DFT results

We ran r2SCAN+rVV10 on the reaction P-O + H2O → P-OH + H-O of one molecule with one P-O bond in phosphosilicate glass with one P to eight Si (modelled as Si32P4O74) (at one 1.59 Å bond picked as typical, with the attacked P bonded to 4 O, and the leaving O to 2 P at an angle of 133° to the bond, in the product) (remark: the glass is a bond-switching model) and found that its attacked-P Bader charge is 3.77 e, its AIM charge on the departing oxygen atom is -1.43 e, its net atomic charge of the molecule's O from Bader analysis is -1.42 e and its net atomic charge of the transferred H from Bader analysis is 0.68 e.

We ran ωB97X-D3(BJ) on gaseous SnMe2Br2 (name: dibromodimethyltin) and found that its zero-point energy is 2.032 eV.